DFT results

Zr₃VCo₈ (R3m, No. 160) / r2SCAN / magnetic moment: 0.90 μ_B/atom
Co₃Ta₄Se₁₂ (P1̄, No. 2) / r2SCAN+rVV10 / magnetic moment: 0.05 μ_B/atom
BaSc(BO₃)₂ (C2/c, No. 15) / r2SCAN / magnetic moment: 0.10 μ_B/atom
Fe₇Al₁₂ (P1̄, No. 2) / r2SCAN / magnetic moment: 0.00 μ_B/atom
RbKNpO4 (I4mm) / r2SCAN / magnetic moment: 0.00 μ_B/atom
SrRhNpO₆ (P3̄1c, No. 163) / r2SCAN / magnetic moment: 0.00 μ_B/atom
CrNi₉Ge₂ (P4/mmm, No. 123) / r2SCAN / magnetic moment: 0.16 μ_B/atom
SrCoAgGe (P4/nmm, No. 129) / r2SCAN / magnetic moment: 0.00 μ_B/atom
ordered PaTe₀.₅S₀.₅ (R3̄m, No. 166) / r2SCAN / magnetic moment: 0.25 μ_B/atom
Ac4CuO7 (C2/m) / r2SCAN / magnetic moment: 0.00 μ_B/atom
Ti2MnFeRh2Al2 (P-4m2) / r2SCAN / magnetic moment: 0.00 μ_B/atom
Bi₂O₃(SeO₄) (P1, No. 1) / r2SCAN / magnetic moment: 0.05 μ_B/atom